Computed values

formula & space group & system & method & remark & net p spin on the atom (in its PAW sphere) [electrons] \\
\hline
α-aluminum oxide & R-3c, rhombohedral & Au_Al defect, charge -1, spin 1/2, about C1 symmetry, nucleus: O with 3 Al at 1.82 to 1.95 Å and 1 Au at 2.28 Å, 2.28 Å from the atom with the most spin & HSE06 & - & 0.081 \\
monoclinic hafnia & P21/c, monoclinic & (Zr_Hf–Sn_Hf) defect complex, charge -1, spin 1/2, about C1 symmetry, nucleus: O with 3 Hf at 2.12 to 2.19 Å and 1 Sn at 2.31 Å, 2.31 Å from the atom with the most spin & HSE06 & this charge is never the stable one & 0.059 \\
monoclinic ZrO2 & P21/c & Mo on Zr's site, charge -1, spin 3/2, about C1 symmetry, nucleus: O with 3 Zr at 2.14 to 2.25 Å and 1 Mo at 2.16 Å, 2.16 Å from the atom with the most spin & HSE06 & - & 0.011 \\